1. tetragonal Cs2PoCl2Br4(101) surface (I4/mmm), 12.5 Å thick film: HISS+SOC electron affinity 4.25 eV
2. rhombohedral Cr3Cu2SbSe8 (R-3m), H_i×, 28-atom host supercell, chemical potentials taken from the elemental phases: r2SCAN (remark: doubtful: it includes the strain energy of another functional's geometry) ΔEf 0.88 eV